First-principles data

SnGeO3 in C2/c by DFT (r2SCAN) -> average on-site IFC (Sn) 159 N/m, average on-site IFC (Ge) 534 N/m, average on-site IFC (O) 236 N/m